First-principles data

Task: estimate the r²SCAN+rVV10 result for NOF (space group P2$_{1}$2$_{1}$2$_{1}$, orthorhombic).
Answer: magnetic moment per atom 0.0 μB/atom

Q: What does r2SCAN meta-GGA give for Fe$_{12}$Zr$_{2}$P$_{7}$ (10-10) (space group P-6, hexagonal) (remark: on the Fe2P side of (10−10), next to Fe)?
A: The r2SCAN H$_{2}$* dissociation barrier is 0.22 eV, the E$_{ads}$(dissociated H$_{2}$, adjacent fragments, r2SCAN) is -0.69 eV and the r2SCAN transition-state energy for H$_{2}$ dissociation is -0.21 eV.

Q: What does r2SCAN meta-GGA give for GaCoFe (space group P-3m1, trigonal)?
A: The maximum magnetic moment on an individual atom is 2.96 μB, the saturation magnetisation μ_0M_s is 1.27 T, the absolute spin polarisation at the Fermi level is 21 % and the energy by which FM order is favored over the best competing order is 51 meV per magnetic atom.

Task: estimate the r2SCAN meta-GGA result for Au$_{2}$Ba$_{3}$ (space group R-3, rhombohedral).
Answer: ΔE$_{f}$ -0.7 eV atom⁻¹

Q: What does r²SCAN+U give for Fe$_{4}$K$_{2}$O$_{7}$ (space group P-31m, trigonal)?
A: The rigidity modulus is 59 GPa and the Young's modulus of elasticity is 153 GPa.

Q: What does r²SCAN+rVV10 give for Sc2ZnS (space group Cmcm)?
A: The crystallographic density D$_{x}$ is 4.25 g/cm^3, the decomposition energy ΔE$_{d}$ (compound minus competing phases) is 22 meV/atom, the atomisation energy per atom is 4.56 eV atom⁻¹ and the N(E$_{F}$) is 0.58 per eV per atom.

Task: estimate the r2SCAN meta-GGA result for SnBe$_{2}$GeP$_{4}$ (213) (space group I-4, tetragonal).
Answer: specific surface energy 1.1 J m⁻²

Q: What does BEEF-vdW, on RPBE's structures give for eta-Hf$_{3}$N$_{2}$ (01-15)?
A: The BEEF-vdW hydrogen adsorption energy E$_{ads}$ is -1.27 eV.

Task: estimate the r2SCAN meta-GGA result for BaO$_{4}$ (010) (space group C2/c, monoclinic).
Answer: WF 4.6 eV

Q: What does r²SCAN+rVV10 give for ZrLi$_{2}$TeO$_{6}$ (space group R3, rhombohedral)?
A: The rigidity modulus is 98 GPa and the Young's modulus of elasticity is 238 GPa.

Q: What does HSE06 hybrid DFT give for Bi$_{4}$Te$_{5}$S (space group R-3m, rhombohedral)?
A: The calculated smallest direct gap is 0.72 eV and the calculated E$_{gap}$ with SO coupling is 0.18 eV.

Q: What does r2SCAN meta-GGA give for WCaO$_{4}$ (112) (space group I4$_{1}$/a, tetragonal)?
A: The r²SCAN adsorption energy E$_{ads}$ of molecularly adsorbed H$_{2}$ is -0.17 eV.